## clean Cu(111) surface, HfCl4 adsorbed on a full inhibitor layer of 1,2,4-triazole (bound by triazole → C2H2N3* + ½ H2; 5.4 per nm²), 1.48 nm² supercell, gas pressure 10 Pa
transition-state theory on optB88-vdW//r²SCAN+rVV10 results
remark: not checked against measurements; with estimated vibrations
log10 of the equilibrium fractional coverage by the intact molecule, ignoring reactions (250 °C): 0.0

## a-HfO₂ (6.7 OH/nm²), surface O atom (bonded to 2 H and Hf; donating an H bond to O; 1.2 Å below the adsorbate-free surface's top heavy atom) beside reacted Si(nPr)Cl3 (split into C3H7Cl2Si (on O) and Cl (on Hf)), adsorbed at an areal density of 0.84/nm²
PBEsol ΔSCF on r²SCAN+rVV10 geometries results
remark: its lab check passed, but had no case like this; one small patch, and a learned potential made the glass; other products may be lower
core-level O 1s binding energy (from the vacuum level of the adsorbate-free surface, calibrated to one measured line): 538.02 eV
core-level O 1s binding-energy shift (relative to the substrate's own line): 3.51 eV